{"compound": "uncharged 180° domain wall in an SnS-type monolayer of Sn2SSe (Sn and S above, Sn and Se below)", "system": "started on a row with an upper metal, two walls per 6 cells", "method": "GGA-PBEsol", "remark": "not checked against measurements; the wall may be at a saddle, and functionals differ widely", "domain wall energy (negative if stripe domains are favored) [meV/Å]": 9.09, "peak polar displacement between the walls normalised to that of the uniformly polarised layer": 0.61}
{"compound": "pristine p(2×2)-reconstructed Ge(100) with buckled dimers", "system": "C atom (in CH3; bonded to 3 H, and to Ge of the surface; one of 2 alike) of the adsorbed product of the step AlMe2* → AlMe* + Me* (earlier: AlMe3 monomer dissociates at its bond to Me), coverage 0.78 per nm²", "method": "PBEsol ΔSCF on r²SCAN+rVV10 geometries", "remark": "not checked against measurements; the product may have lower forms", "C 1s BE shift from the vapor-phase AlMe3 value for C with bonds to 3 H and Al [eV]": -0.94}
{"compound": "2H-aluminium nitride", "system": "complex formed by a B atom occupying an Al lattice site and a Zr atom occupying an Al lattice site, in its lowest form at each charge", "method": "r²SCAN", "remark": "its two charges lie on unlike sites or axes; not checked against measurements", "(0/-) thermodynamic transition level above the valence band edge [eV]": 4.35, "dε(0/-1)/dP, referenced to the VBM [meV/GPa]": 35, "pressure derivative of the (0/-1) level depth below the conduction-band minimum [meV/GPa]": 7}
{"compound": "In-Ga-Zn oxide (amorphous, 2:3:1 metal atomic ratio)", "system": "In atom (with a share of the trapped electrons; neighbours O at 2.16, 2.19 and 2.28 Å; nearest metal In at 2.95 Å; 2.47 Å from the defect) at interstitial H (charge -1; as a hydroxyl; nearest metals Zn at 2.4 Å, In at 2.5 Å, In at 2.5 Å, Ga at 2.7 Å and Ga at 2.7 Å)", "method": "HSE06 ΔSCF on r²SCAN geometries", "remark": "not checked against measurements; a learned potential made the glass; metals trap two of the electrons, and in HSE06 such forms are almost never as stable as charge +1; without the cell's charged background, about 0.2 eV higher per unit of positive charge", "EB(In 3d) − ⟨EB(In 3d, defect-free film)⟩ [eV]": -0.44}
{"compound": "In-Ga-Zn oxide (amorphous, 1:3:2 metal atomic ratio)", "system": "O atom (bonded to 1 In, 1 Ga and 1 Zn; 3.87 Å from the defect) at an O vacancy (charge 0; the missing O was bonded to 2 Ga and 2 Zn; nearest metals Zn at 1.5 Å, Ga at 1.5 Å, Zn at 2.3 Å, Ga at 2.3 Å and Ga at 3.5 Å)", "method": "LAK on r²SCAN geometries", "remark": "such values missed their lab check; a learned potential made the glass", "¹⁷O quadrupole coupling constant (C_Q) [MHz]": 6.27}
{"compound": "molybdenum hemicarbide", "space_group": "#60", "system": "Pd diffusing interstitially, axes a < c < b", "method": "RPBE on r²SCAN geometries", "remark": "not checked against measurements", "Em along [001] [eV]": 0.85, "Em (3D) [eV]": 1.78, "dissolution energy of Pd at the rate-limiting saddle point (reference: bulk palladium) [eV]": 6.14}
{"compound": "zinc blende ZnO with Co on 4.17% of the cation sites", "system": "stress-free, one quasi-random Zn46Co2O48 cell", "method": "HSE06 on r²SCAN+rVV10 geometries", "remark": "this method missed its lab check; a structure has almost no gap, so the k-mesh may be too coarse", "calculated E_gap (counting any defect levels) [eV]": 1.94}
{"compound": "Al-for-Ti substitution at the (131) twin boundary of C54-TiSi2", "system": "2.74 solute atoms per nm², with a the shortest axis and c the longest", "method": "r²SCAN + Landauer transport", "remark": "this method missed its lab check on pure metals' clean boundaries; may not be converged", "excess specific resistance relative to the clean boundary [fΩ m²]": 0.090, "Sharvin-corrected specific resistance [fΩ m²]": 2.03, "electron reflection coefficient R (mean) [%]": 55.9, "G/A (Landauer) [×10¹⁵ S/m²]": 0.2751}
{"compound": "the gas-phase dissociative ionization e⁻ + Ge(iPr)Cl3 → Ge(iPr)Cl2 + Cl⁺ + 2 e⁻", "method": "CCSD(T)//ωB97X-D3(BJ)", "remark": "not checked against measurements", "thermochemical reaction threshold ΔE(0 K) [eV]": 16.96}
{"compound": "Ga7AlAs8", "space_group": "#216", "system": "W atom occupying an Al lattice site, an ordered alloy", "method": "HSE", "distance between W and its nearest neighbor As in the 0 charge state [angstrom]": 2.44, "off-center distance of the W dopant, charge state 0 [angstrom]": 0.01, "distance between W and its nearest neighbor As in the -1 charge state [angstrom]": 2.42, "off-center distance of the W dopant, charge state -1 [angstrom]": 0.02}
{"compound": "zinc-blende gallium monoarsenide", "space_group": "#216", "system": "complex formed by an O atom occupying an As lattice site and a Sn atom occupying a Ga lattice site, in its lowest form at each charge", "method": "HSE", "remark": "the pair may not be bound", "formation energy relative to the unstrained crystal at -1.5% hydrostatic volume strain, charge +2, Fermi energy at the valence band edge [meV]": -2, "formation energy relative to the unstrained crystal at +1.5% hydrostatic volume strain, charge +2, Fermi energy at the valence band edge [meV]": -1, "formation energy relative to the unstrained crystal at -2% biaxial strain in the (001) plane, most stable orientation, defect charge +2, Fermi energy at the valence band edge [meV]": 128, "formation energy relative to the unstrained crystal at +2% biaxial strain in the (001) plane, most stable orientation, defect charge +2, Fermi energy at the valence band edge [meV]": 251, "change in defect formation energy at -1% strain under uniaxial stress along [110] for charge state +2, most favorable orientation, Fermi level at the VBM [meV]": 77, "change in defect formation energy at +1% strain under uniaxial stress along [110] for charge state +2, most favorable orientation, Fermi level at the VBM [meV]": 27}
{"compound": "Ga on Al's site near the interface of amorphous Al2O3 on amorphous In3GaZn2O8", "system": "0.5 Å into the amorphous Al2O3 from interface 1, at a site bonded to 4 O", "method": "HSE", "remark": "one site in one model", "total spin magnetisation in charge state 0 [μ_B]": 0.00, "closest-neighbor bond length of the Ga atom, to O, charge state 0 [angstrom]": 1.813, "q_IAO(Ga), charge state 0 [e]": 1.14}
{"compound": "c-indium sesquioxide", "system": "vanadium diffusing interstitially, path: the lowest for long-range travel, charge +3", "method": "r²SCAN", "remark": "the supercell may bias an open shell's anisotropy; not checked against measurements", "biaxial strain sensitivity of the activation energy for migration, (001) plane, tension positive, signed minimum over orientations [meV/%]": -218, "biaxial strain sensitivity of the activation energy for migration, (001) plane, tension positive, signed maximum over orientations [meV/%]": 46, "smallest signed change in migration barrier per unit tensile strain over all orientations, uniaxial stress along [110] [meV/%]": -121, "max. dE_m/dε over orientations (uniaxial stress ∥ [110], tensile ε > 0) [meV/%]": 92}
{"compound": "fluorinated anatase TiO2 (001) surface bearing 4.7 terminal F/nm²", "system": "etch step HF(g) → F (on 1 Ti) + H (on 1 O), with the surface's Ti-F formed (HF splitting its H-F bond, starting over Ti and O), 1.28 nm² cell", "method": "rev-vdW-DF2//r²SCAN+rVV10", "remark": "not checked against measurements", "binding energy of the reactant on the surface before reaction (negative if bound) [eV]": -0.23, "energy of reaction, separated reactants to product [eV]": -0.65}
{"compound": "hafnon (hafnium(IV) silicate)", "system": "complex formed by a P atom occupying a Si lattice site and the Si vacancy, charge 0, spin 1/2, about C1 symmetry, nucleus: O with 1 O at 1.31 Å, part of the defect and with the most spin", "method": "HSE", "¹⁷O isotropic hyperfine coupling constant [MHz]": -59.7, "anisotropic ¹⁷O hyperfine coupling constant b (A∥ = a + 2b) [MHz]": -117, "eQV_zz/h at the ¹⁷O nucleus [MHz]": 19.1, "EFG asymmetry parameter η": 0.55, "N↑ − N↓ in the atom's Voronoi cell [electrons]": 0.676, "net s-electron spin within the atom's projector augmented-wave sphere [electrons]": 0.012}
{"compound": "(0001) surface of β-Si3N4 bearing 6.0 NH2 and 6.0 NH per nm²", "system": "one impact of a neutral 50 eV Ar atom, incident along the normal, on a line that passes 1.55 Å from H 0.1 Å above the top and 0.40 Å from H 0.8 Å below the top, slab at 0 K, depths below the host's highest atom, negative above it", "method": "r²SCAN molecular dynamics", "remark": "one trajectory, not a mean", "projectile nearest-neighbour distance after 0.8 fs [angstrom]": 2.99, "projectile nearest-neighbour distance after 5 fs [angstrom]": 2.46, "projectile nearest-neighbour distance after 9.2 fs [angstrom]": 2.02, "projectile nearest-neighbour distance after 13.4 fs [angstrom]": 1.67, "projectile nearest-neighbour distance after 17.7 fs [angstrom]": 1.49, "projectile nearest-neighbour distance after 20.3 fs [angstrom]": 1.55}
{"compound": "hafnium(IV) selenide", "space_group": "#164", "system": "brittle cleavage parallel to the (10-10) crystallographic plane, 1T polytype, cut between atomic planes 1.08 Å apart, with Se outermost on both sides", "method": "optB88-vdW on rescaled r²SCAN+rVV10 geometries", "remark": "not checked against measurements", "relaxed work of separation W_sep in the 1×1 surface cell (both surfaces combined) [J/m^2]": 1.371, "ideal work of separation W_sep to create two unrelaxed surfaces [J/m^2]": 1.90, "peak traction for rigid separation, estimated at the r2SCAN+rVV10 peak opening [GPa]": 12.4}
{"compound": "Al-substituted W(100) (one host atom replaced in the top layer)", "method": "RPBE on rescaled rev-vdW-DF2 geometries", "remark": "the same calculation in rev-vdW-DF2 missed its lab check on pure metals", "substitution energy of Al for W relative to bulk Al and bulk W [eV]": -1.34, "E_segr from a like site at 4.6 Å depth to this site (negative if exothermic) [eV]": -1.81}
{"compound": "zinc-blende ZnSe", "space_group": "F-43m", "system": "Sb on Zn's site, charge +1, no free-carrier scattering, 1e20 defects/cm³", "method": "PBEsol (partly with r²SCAN force constants) + T-matrix and Boltzmann transport", "remark": "the same calculation in r2SCAN missed its lab check on dopants that give free carriers; the defect's scattering is probably a little low; from a small supercell, whose images affect the defect strongly", "average phonon-defect scattering rate at 0.5 THz [ns⁻¹]": 0.79, "average phonon-defect scattering rate at 1 THz [ns⁻¹]": 120, "average phonon-defect scattering rate at 1.5 THz [ns⁻¹]": 78, "average phonon-defect scattering rate at 2 THz [ns⁻¹]": 52, "average phonon-defect scattering rate at 3 THz [ns⁻¹]": 17}
{"compound": "interstitial H in amorphous In-Ga-Zn-O with an In:Ga:Zn atomic ratio of 3:1:1", "system": "168-atom sample no. 8", "method": "DD-PBE0 + transition-state theory with r²SCAN prefactors", "remark": "a learned potential made the glass; the activation energy is too high, to judge by measurements", "log₁₀(D / cm² s⁻¹) in charge state +1 at 100 °C": -19.9, "log₁₀(D / cm² s⁻¹) in charge state +1 at 200 °C": -15.8, "log₁₀(D / cm² s⁻¹) in charge state +1 at 300 °C": -13.1}
{"compound": "dinickel silicide", "space_group": "#62", "system": "W diffusing by the vacancy mechanism, on Ni's site, paired with a vacancy of Ni, axes b < a < c", "method": "r²SCAN", "remark": "not checked against measurements", "Eb(solute–vacancy), with Eb > 0 for attraction [eV]": 0.19}
{"compound": "amorphous In-Ga-Zn oxide (In:Ga:Zn = 3:1:2)", "system": "O atom (bonded to 1 In, 1 Ga and 1 Zn; 2.84 Å from the defect) at an O vacancy holding one H (charge -1; as H on metal; the missing O was bonded to 1 In and 2 Zn; nearest metals Zn at 1.8 Å, Zn at 2.0 Å, In at 2.1 Å, In at 3.3 Å and Ga at 3.4 Å)", "method": "r²SCAN", "remark": "not checked against measurements; a learned potential made the glass; it may ionize in a larger cell; metals trap two of the electrons, and in HSE06 such forms are almost never as stable as charge +1; without the cell's charged background, about 0.2 eV higher per unit of positive charge; with the core hole its sign may differ", "O 1s binding energy shift in the initial-state approximation, relative to the O mean in the pristine film [eV]": -0.01, "ΔEB(O 1s, initial state) with respect to the same site in the defect-free cell [eV]": 0.05}
{"compound": "an intermediate of the gas-phase ligand exchange Zr(N(CH3)2)4 + AlCl3 → Zr(N(CH3)2)3Cl + Al(N(CH3)2)Cl2", "system": "singlet, with both the old and the new bonds, off the path", "method": "PW6B95-D3(BJ)//ωB97X-D3(BJ)", "remark": "not checked against measurements", "ΔH_298 with respect to the isolated reactants [kJ mol⁻¹]": -222.0}
{"compound": "diamond cubic elemental silicon", "space_group": "#227", "system": "complex formed by substitutional Au and the Mn interstitial, charge -1, spin 5/2, about C3v symmetry, nucleus: Si with 3 Si at 2.33 to 2.39 Å, 1 Au at 2.43 Å and 1 Mn at 2.76 Å, 2.76 Å from the atom with the most spin, mean of 3 alike", "method": "DD-PBE0 on HSE06 geometries", "remark": "sensitive to the k-mesh; rough, as it's sensitive to the k-mesh; the isotropic part lacks core polarization", "Si-29 contact hyperfine constant [MHz]": -6.35, "²⁹Si dipolar hyperfine coupling T (A∥ = a_iso + 2T) [MHz]": -1.71}